Task: estimate the r2SCAN result for monoclinic β-Ga2O3 (C2/m) with 8.33% of the Ga atoms replaced by Ti (3.2×10²¹ cm⁻³) (dopants: neutral and periodic, site neighbors: 6 O, lattice: undoped r2SCAN, SOC: off) (remark: not checked against measurements; dopant states pin the Fermi level, so the carrier count is an estimate).
Answer: mean energy of the lowest majority-spin Ti d level in the conduction band (above the valence band edge) 3.41 eV, bottom of the lowest majority-spin Ti d level in the conduction band (above the valence band edge) 3.28 eV, top of the lowest majority-spin Ti d level in the conduction band (above the valence band edge) 3.48 eV, electron filling of the lowest-lying majority-spin titanium d level within the conduction band 96 % and share on Ti of the lowest majority-spin Ti d level in the conduction band 88 %